Simulation summary

- MgZnGe2O6 in R3, In incorporated on the Ge sublattice (site 1 of 2), 1 in every 8 substituted: DFT (LDA) total spin moment ms of the cell 1 μ_B, largest on-site spin moment 0.055 μ_B
- Mo in Im-3m, (111) surface, 8.1 Å film: revPBE N(E) within ~0.2 eV of EF 0.726 states/eV per atom
- Ga4NAs3 in Cm, Ge incorporated on the As sublattice (site 2 of 3), 16.7% Ge doping: PBEsol+D3 N(E) within ~0.4 eV of EF 0.158 states/eV per atom
- GaAlO3(0001) surface in R-3, 8.9 Å thick film: DFT-PBE conduction band minimum below the vacuum level 3.07 eV
- Al2TeSe in P63mc, Sb incorporated on the Se sublattice, 1 in every 8 substituted: rev-vdW-DF2 (remark: doubtful: the moment doesn't fit the electron count, so bands are partly filled on this k-mesh) total spin moment ms of the cell 0.556 μ_B, largest on-site spin moment 0.061 μ_B
- H4CdZnO4 in P2/m: MACE-MPA-0+D3(BJ) (machine-learned potential) (remark: without LO-TO splitting) highest optical phonon frequency at Γ 3715 cm^-1
- WMoSTe3 in P-3m1, Sb incorporated on the Te sublattice (site 1 of 3), 1 in every 18 substituted: rev-vdW-DF2 (remark: doubtful) c-axis length 27.36 angstrom
- ZrMo2O8 in P-3m1, ultrathin sheet, 1L nanosheet: HSE06@PBE theoretical lowest direct bandgap 5.192 eV
- Ba2TiNbO6 in P4/mmm, neutral H at an interstitial site, simulation box of 30 atoms: DFT (r2SCAN) N(E) within ~0.4 eV of EF 0.246 states/eV per atom
- Au3Mg2 in P-3m1, neutral Au-on-Mg antisite, simulation box of 30 atoms: DFT (r2SCAN) mean radial shift ⟨Δr⟩ of the defect's first neighbours (negative if inward) -0.009 angstrom, largest displacement magnitude among host-lattice atoms 0.493 angstrom
- zinc-blende SiGe in F-43m: DFT (r2SCAN) cell volume per atom 21.3 Å³/atom
- zinc-blende AlSb(110) surface, 10.9 Å thick film: DFT-PBEsol E_surf 0.64 J/m^2
- Sb2Te3 in R-3m, ultrathin sheet, 2-layer stack: PBE+D3(BJ) cleaving energy 0.49 J/m^2
- PbCdTe2(11-20) surface in R-3m, 9.0 Å thick film: AM05 (remark: doubtful: it includes the strain energy of another functional's geometry) E_surf 0.19 J/m^2
- MoWO6 in P4mm, neutral O vacancy (next to 1 W), 32 atoms per supercell, pure elements as reference: DFT-PBE (remark: doubtful: it includes the strain energy of another functional's geometry) defect formation energy 3.03 eV
- 1T-TiTe2 in P-3m1, sheet, 1 layer: r2SCAN+D3(BJ)-ATM enthalpy of formation -0.75 eV/atom
- InGaSSe in R3m, ultrathin sheet, 1L nanosheet: optB86b-vdW IP 5.97 eV
- HfWC(11-20) surface in P3m1, 6.2 Å thick film: DFT-PBE (remark: doubtful: it includes the strain energy of another functional's geometry) E_surf 3.03 J/m^2
- CoPdNi in P3m1, (11-20) surface, 5.2 Å film: vdW-DF2 total magnetic moment per atom 0.97 μ_B/atom
- MnCoAlSi in F-43m: WC (remark: doubtful) N(E) within ~0.4 eV of EF 0.690 states/eV per atom
- Si4Ge3C in P-43m: GFN1-xTB (tight binding) cell volume per atom 19.5 Å³/atom
- NiAl7(11-20) surface in P-6m2, 4.2 Å thick film: DFT-PBEsol work function 4.21 eV
- wurtzite InN in P63mc, (11-20) surface, 7.1 Å film: vdW-DF-cx (remark: doubtful: it includes the strain energy of another functional's geometry) E_surf 1.55 J/m^2
- Li2Ag3Au3 in P-6m2: DFT-PBEsol N(E) within ~0.4 eV of EF 0.267 states/eV per atom